{"formula": "α-PbO2-type TiO2 with 4 Al for Ti and 4 Ta for Ti in 8 formula units", "case": "lowest arrangement found, stress-free, space group P2/c", "xc": "r2SCAN+rVV10", "remark": "not checked against measurements; the α-PbO2-type cell's phonons weren't tested", "smallest of the lattice parameters a, b and c [Å]": 4.515, "intermediate lattice parameter [Å]": 4.874, "longest unit-cell edge [Å]": 5.439, "V/Z [Å³]": 29.91, "maximum atomic displacement from ideal positions [Å]": 0.09}
{"formula": "α-PbO2-type TiO2 supercell (16 formula units) containing 2 Ga on the Ti sublattice and 1 oxygen vacancy", "case": "most stable of the configurations tested, unstressed, P1 space group", "xc": "r2SCAN+rVV10", "remark": "not checked against measurements; the α-PbO2-type cell's phonons weren't tested", "smallest of the lattice parameters a, b and c [Å]": 4.531, "intermediate lattice parameter [Å]": 4.897, "longest unit-cell edge [Å]": 5.493, "V/Z [Å³]": 30.46, "maximum atomic displacement from ideal positions [Å]": 0.29}